Calculated properties

Within DFT (PBEsol), Si diffusion along the Σ3(111)[11̄0] symmetric tilt GB in fcc Cu (remark: the same calculation in r2SCAN missed its lab check) is found to have a segregation energy relative to the most stable site in bulk Cu (negative = favourable) of -0.02 eV.
Within RPBE, Ti transport along the coincidence interface of Cu(111) with Ru(0001) (domain matching at 13:12 surface unit cells, 16.1° twist, Ru carrying strains of -2.7% and -2.7%) (remark: the same calculation in r2SCAN missed its lab check; an idealized interface) is found to have a segregation energy relative to the most stable site in bulk Cu (negative = favourable) of -0.97 eV.
F diffusion along the coincidence interface of Cu(111) with N-terminated WC-type TaN(0001) (matched at 4:3 surface cells, rotated by 30°, TaN strained by -0.6% and -0.6%) was studied in DFT (PBEsol) (remark: the same calculation in r2SCAN missed its lab check; an idealized interface; some host atoms leave their sites in the lowest form), where its segregation energy relative to the most stable site in bulk Cu (negative = favourable) equals -0.62 eV.